Calculated properties

the gas-phase insertion AlCl3 + SiF2 → Al(SiClF2)Cl2
functional: ωB97X-D3(BJ)
Hirshfeld charge on the Al in the product: 0.47 e
Hirshfeld charge on the Si in the product: 0.36 e

gas-phase reaction Al(CH3)3 + cyclo[OSiH2OSiH2OSiH2] → Al(OSiH2OSiH2OSiH2CH3)(CH3)2, second reactant: a molecular model of a siloxane ring of three Si; surface modeled: silica
functional: ωB97X-D3(BJ)
remark: the new group bends back onto the metal, which a surface may not allow
Hirshfeld charge on the Al in the product: 0.50 e
Hirshfeld charge on the Si at the reaction site in the product: 0.44 e

the gas-phase reaction Al(CH3)3 + cyclo[CH2SiH2CH2SiH2] → Al(CH2SiH2CH2SiH2CH3)(CH3)2, second reactant: a molecular model of a carbosilane ring of two Si; surface modeled: a low-k organosilicate
functional: ωB97X-D3(BJ)
remark: the new group bends back onto the metal, which a surface may not allow
Hirshfeld charge on the Al in the product: 0.48 e
Hirshfeld charge on the Si at the reaction site in the product: 0.38 e

the gas-phase insertion AlF3 + SiH2 → Al(SiH2F)F2
functional: ωB97X-D3(BJ)
Hirshfeld charge on the Al in the product: 0.63 e
Hirshfeld charge on the Si in the product: 0.29 e

the gas-phase reaction Al(CH3)3 + cyclo[OSiH2OSiH2OSiH2OSiH2] → Al(OSiH2OSiH2OSiH2OSiH2CH3)(CH3)2, second reactant: a molecular model of a siloxane ring of four Si; surface modeled: silica
functional: ωB97X-D3(BJ)
remark: the new group bends back onto the metal, which a surface may not allow
Hirshfeld charge on the Al in the product: 0.50 e
Hirshfeld charge on the Si at the reaction site in the product: 0.44 e

insertion Al(CH₃)₃(g) + SiCl₂(g) → Al(SiCl₂CH₃)(CH₃)₂(g)
functional: ωB97X-D3(BJ)
Hirshfeld charge on the Al in the product: 0.50 e
Hirshfeld charge on the Si in the product: 0.20 e

insertion Al(CH₃)₂Cl(g) + SiCl₂(g) → Al(SiCl₃)(CH₃)₂(g)
functional: ωB97X-D3(BJ)
Hirshfeld charge on the Al in the product: 0.52 e
Hirshfeld charge on the Si in the product: 0.19 e